Simulation summary

crystal & space group & method & formation energy [eV atom⁻¹] \\
\hline
CsS$_{6}$Sn$_{2}$Y & #63 & PBE & -1.01 \\
barium nickel technetium oxide Ba$_{2}$NiTcO$_{6}$ & Fm$\bar{3}$m & r2SCAN & -2.22 \\
bismuth beryllium oxide Bi$_{2}$Be$_{2}$O$_{5}$ & C2/c & HSE06 & -1.78 \\
K$_{2}$MgSn intermetallic & P6$_{3}$/mmc & r2SCAN+rVV10 & -0.24 \\
Mg$_{2}$NiCu$_{3}$ intermetallic & R$\bar{3}$m & r2SCAN & -0.14 \\
MnBe intermetallic & P6$_{3}$mc & r2SCAN & -0.05 \\
ZrCoH3 & Cmcm & r2SCAN & -0.44 \\
potassium silver copper oxide K$_{3}$Ag$_{2}$Cu$_{2}$O$_{8}$ & P$\bar{1}$ & r2SCAN & -0.79 \\